Calculated properties

InAlN2 (P3m1, no. 156), (11-20) surface, film thickness 5.0 Å by GGA-PBE -> avg. NN distance rNN 1.915 Å, slab thickness between the outermost nuclei 3.628 Å, shortest interatomic distance 1.816 Å
NbGe2 (I4/mmm, no. 139), (001) surface, film thickness 8.5 Å by GGA-PBEsol -> avg. NN distance rNN 2.634 Å, slab thickness between the outermost nuclei 6.636 Å, shortest interatomic distance 2.621 Å